With DFT-r2SCAN, we obtain for LaYO3 [Ibca] a mean Bader charge (La) of 2.10 e, a mean Bader charge (Y) of 2.21 e and a mean Bader charge (O) of -1.44 e. Calculations on Sc₄IrTe [Pnma, no. 62] with DFT-r2SCAN yield a mean Bader charge (Sc) of 1.31 e, a mean Bader charge (Ir) of -3.41 e and a mean Bader charge (Te) of -1.84 e. With DFT-r2SCAN, we obtain for Ni₂Pt₃Au [P4/mmm, no. 123] a mean Bader charge (Ni) of 0.48 e, a mean Bader charge (Pt) of -0.33 e and a mean Bader charge (Au) of 0.01 e. With DFT-r2SCAN, we obtain for BaCa₂Ag₉ [R3̄m, no. 166] a mean Bader charge (Ba) of 1.26 e, a mean Bader charge (Ca) of 1.38 e and a mean Bader charge (Ag) of -0.45 e.